First-principles data

Q: What does PET-MAD, on structures that it relaxed and DFT didn't give for the (111) surface of Pt2GaAl3 in Pn-3m (remark: on (111), nearest to Al and Pt)?
A: The dissociative adsorption energy of H2 with fragments on neighboring sites, relaxed and evaluated with a machine-learned potential is -0.10 eV.